Calculated properties

| Compound | Space group | Case | Functional | Remark | Result |
|---|---|---|---|---|---|
| intermetallic WTa₅Nb | Cm | - | DFT-PBEsol | - | V/N 17.3 Å³ per atom |
| magnesium vanadium oxide Mg₃V₂O₈ | Cmce | sodium substituting for vanadium, sublattice concentration 1/4 | DFT-HSE06 | - | calculated occupied-unoccupied gap 1.982 eV; total spin moment per cell 4 μB; largest local spin magnetic moment μ_spin 0.842 μB |
| Sc6NiZn5 | Cmmm | neutral Zn-on-Sc antisite (next to 1 Ni, 6 Sc and 7 Zn), 36-atom cell | r2SCAN+rVV10 | - | D(E) averaged from about 0.4 eV below to about 0.4 eV above EF 0.651 states/eV per atom |
| Cu4C4N4TeSeS2 | Cm | - | DFT-HSE06 | - | calculated band gap 2.97 eV |
| ordered HfS₁.₅Se₀.₅ | P2₁/m | ultrathin sheet, 1 ML | HSE06+D3 | - | VBM depth below vacuum 6.63 eV |
| L12 Co₃Nb | - | - | DFT-PBEsol | - | D(E) averaged from about 0.4 eV below to about 0.4 eV above EF 1.070 states/eV per atom |
| zirconium cobalt silicide Zr₂Co₃Si₄ | Cmce | (110) facet, d_slab = 9.6 Å | DFT-HSE06 | - | D(E) averaged from about 0.2 eV below to about 0.2 eV above EF 0.412 states/eV per atom |
| erbium copper silicide ErCu₂Si₂ | I4/mmm | (100) facet, d_slab = 5.9 Å | DFT-PBEsol | - | degree of spin polarisation around EF -74.88 %; largest local spin magnetic moment μ_spin 2.602 μB |
| barium phosphide Ba₅P₄ | Cmce | potassium substituting for barium (14-fold site), sublattice concentration 1/20 | DFT-HSE06 | - | energy of substitution 1.72 eV |
| intermetallic Ti₆MoWFe₄ | I4/mmm | - | EAM (force field) | - | isotropic shear modulus μ (Hill approximation) 64.65 GPa; E_VRH 170.4 GPa; max. Γ phonon freq. (computed cell) 296.0 cm^-1; E_mix (ref. Ti₃MoFe₂ and Ti₃WFe₂, both P4/mmm) 0.438 meV per atom; Poisson's ratio (Voigt–Reuss–Hill average) 0.318; polycrystalline longitudinal sound velocity 5.753 km s⁻¹ |
| ordered Hg₀.₅Zn₀.₅O(10-10) | R-3m | d_slab = 5.5 Å | DFT-HSE06 | - | calculated minimum vertical band gap 1.131 eV |
| rubidium gallium bromide RbGaBr₆ | P1 | - | DFT-HSE06 | - | calculated largest spacing between adjacent energy levels near the Fermi level 3.408 eV; calculated occupied-unoccupied gap 3.408 eV |
| barium scandium iridium oxide BaScIrO₆ | P312 | neutral hydrogen at an interstitial site, 27-atom simulation cell | DFT-PBEsol | doubtful: the cell isn't fully relaxed | D(E) averaged from about 0.4 eV below to about 0.4 eV above EF 0.458 states/eV per atom; degree of spin polarisation around EF 21.90 %; total spin moment per cell 1.96 μB; largest local spin magnetic moment μ_spin 0.866 μB |
| intermetallic Y₂PdCuAl₄ | Amm2 | - | DFT-r2SCAN | - | D(E) averaged from about 0.4 eV below to about 0.4 eV above EF 0.306 states/eV per atom |
| intermetallic ZrAg₂In | P4mm | - | DFT (LDA) | doubtful: it includes the strain energy of another functional's geometry | heat of formation -0.13 eV per atom |
| cobalt nickel arsenide CoNiAs | P-62m | (10-10) facet, d_slab = 20.8 Å | DFT-PBEsol | - | surface energy γ 1.66 J/m2 |